DFT results

Compound & Symmetry & Method & Result \\
\hline
YZr3Al8 & R3m, No. 160 & r²SCAN & theoretical density 4.40 g/cm^3; ΔE vs. competing phases 22 meV per atom; cohesive energy (E_coh) 4.74 eV atom⁻¹; DOS(EF) 0.40 per eV per atom \\
antiperovskite Co3InN & - & r²SCAN & K0 214 GPa \\